Computed values

FrKNaAs (P-3m1)
functional: PBEsol
remark: without LO-TO splitting
top optical phonon: 167 cm⁻¹

Ca2Mo2NO5 (P4/mmm)
functional: MACE-MPA-0 (machine-learned potential)
remark: without LO-TO splitting
top optical phonon: 582 cm⁻¹